CuPd (Pm-3m) ((110)[1-11] shear loading, all other σij = 0) was studied in r²SCAN (remark: not checked against measurements; approximate; only a few wavevectors were tested), where its true stress at the first instability (by a soft phonon) equals 1.00 GPa and its engineering shear strain at the first instability equals 4.5 %.